DFT results

Hf2TaNbN2 (P4mm); optB88-vdW; density of states N(E) averaged over approximately EF ± 0.4 eV 0.476 states/eV per atom
C1 Hf2 Mg1 (112̄0) surface (#160), 9.8 Å thick film; HSE; calculated bandgap energy 0.00 eV
Mo4 Ni1 W1 (#2); r²SCAN; cell volume per atom 15.0 A^3/atom
As3 Ba4 Sb1 Y4 (#38); MACE-MPA-0 (machine-learned potential); aggregate shear-wave velocity VS 1.791 km/s; θD from elastic constants 183.7 K
In3 Sc2 (100) surface (#83), 17.7 Å thick film; HISS (remark: doubtful: it includes the strain energy of another functional's geometry); surface formation energy 1.07 J/m²
As8 Se3 (#166), S replacing Se (6-fold site), substitution level 1/12; r2SCAN+D3(BJ); lattice parameter along the a axis 3.737 Å; length of lattice vector c 61.12 Å; average bond length at the dopant site (6 nearest neighbors) 2.730 Å; volume change per atom -0.331 %
Co1 Yb3 (100) surface (#62), 14.3 Å thick film; r²SCAN (remark: doubtful); surface formation energy 1.06 J/m²
Mo1 Pd1 V2 (#123); r2SCAN+SOC; cell volume per atom 14.3 A^3/atom
Ag2 Ba1 In2 Mg1 (#164), Pb replacing In, 12.5% Pb-doped; MS-PBEl; density of states N(E) averaged over approximately EF ± 0.4 eV 0.474 states/eV per atom
silver(III) oxide (Ag₂O₃) (#43), Hf replacing Ag, substitution level 1/12; r2SCAN+rVV10+SOC (remark: doubtful: it includes the strain energy of another functional's geometry); ΔE_sub -10.13 eV
Hf1 N2 Zn1 (#122), neutral N monovacancy, 32-atom supercell; HSE; calculated largest eigenvalue gap in the neighborhood of the Fermi level 1.315 eV; calculated HOMO-LUMO gap 0.491 eV; net spin magnetic moment per cell 1 μ_B; largest local spin magnetic moment μ_spin 0.051 μ_B
Cu1 Ru4 Ta3 (#47), neutral Ta monovacancy (14-fold site), 32-atom cell, μi = μi(pure element); BEEF-vdW (remark: doubtful: it includes the strain energy of another functional's geometry); E_f 2.51 eV
Ag6 Au5 In3 (#156); optPBE-vdW; density of states N(E) averaged over approximately EF ± 0.4 eV 0.295 states/eV per atom
orthorhombic CaTiO3 (Pnma), Zn substituting for Ca, 1 in 8; HSE (remark: doubtful: it includes the strain energy of another functional's geometry); ΔE_sub 4.23 eV
Co3 Pt1 Zn5 (#44); PET-OMat-S (machine-learned potential); cell volume per atom 13.0 A^3/atom
Ba2 O9 V3 (#4), W replacing vanadium (site 2 of 3), substitution level 1/6; SCAN+rVV10 (remark: doubtful: it includes the strain energy of another functional's geometry); ΔE_sub 1.55 eV
Ge4 S2 Sn1 Te3 (#8), neutral S-on-Ge antisite defect (site 1 of 4), 30-atom cell, μi = μi(pure element); AM05; E_f 1.36 eV
pyrite-type GeN₂ (#205), O replacing Ge, substitution level 1/16; HSE; calculated largest eigenvalue gap in the neighborhood of the Fermi level 2.238 eV; calculated HOMO-LUMO gap 0.916 eV
Ti3Pd5 (P4/mmm), Na substituting for Ti (next to 10 Pd and 4 Ti), 1 in 12; HSE; density of states N(E) averaged over approximately EF ± 0.4 eV 0.523 states/eV per atom
Ni7 Zr2 (#12); HSE; density of states N(E) averaged over approximately EF ± 0.2 eV 0.513 states/eV per atom
Ti3NbAl12 (Im-3m); vdW-DF (remark: doubtful: it includes the strain energy of another functional's geometry); formation energy per atom -0.32 eV per atom
Bi1 Ga1 Sn2 (110) surface (#122), 9.1 Å thick film; mBEEF; electron work function 4.38 eV
Mg2NbRh4In (P4/mmm), Ga substituting for In, 1 in 4; GGA-PBEsol; ΔE_sub -0.43 eV
Pb5 S5 Sn1 Te1 (#156), neutral Sn-on-Pb antisite defect (site 5 of 5), 36-atom cell, μi = μi(pure element); r2SCAN+rVV10+SOC; E_f 0.18 eV